Computed values

Na2USnTe4 (P2/m)
functional: r2SCAN+rVV10 shifted to the HSE06 gap
calculated excess of the optical onset over the energy gap: 0.52 eV
direct optical absorption onset E_onset at 10 μm⁻¹: 2.13 eV
coefficient of direct absorption for 589 nm light: 9.3 per μm
η_max of an ideal 0.5 μm thick solar cell (direct transitions only): 18.4 %

Y2Ag2GeSi (P-6m2)
functional: DFT (r2SCAN)
zz component of the Si electric-field-gradient tensor in its principal axis system: -0.80 ×10²¹ V/m²
η_Q(Si): 0.00

TaMo2Si6 (C222)
functional: DFT (r2SCAN)
average interband contribution to Im(ε) in the 800–2500 nm range: 12

LaRhF6 (Fm-3m)
functional: DFT (r2SCAN)
conduction-band effective mass: 1.60 m_e

Cs4NaCe3Se8 (R-3m)
functional: r2SCAN+rVV10
partial DOS of Ce 5d states at E_F per eV and Ce atom: 0.005
partial DOS of Ce 4f states at E_F per eV and Ce atom: 4.92
partial DOS of Se 4p states at E_F per eV and Se atom: 0.005

Ca2Au3Ge2 (C2/m)
functional: DFT (r2SCAN)
absorption cross section per unit volume of a small sphere in water from 400 to 700 nm: 16 μm²/μm³
absorption cross section per unit volume of a small sphere in water from 700 to 1350 nm: 4.9 μm²/μm³

YPd2Ga2 (I4/mmm)
functional: DFT (r2SCAN)
partial DOS of Y 4d states at E_F per eV and Y atom: 0.98
partial DOS of Pd 4d states at E_F per eV and Pd atom: 0.44
partial DOS of Ga 4s states at E_F per eV and Ga atom: 0.038
partial DOS of Ga 4p states at E_F per eV and Ga atom: 0.55

C22H24S2 (P-1)
functional: r2SCAN+rVV10
average Bader volume of C: 9.6 Å3
average Bader volume of H: 7.0 Å3
average Bader volume of S: 26.3 Å3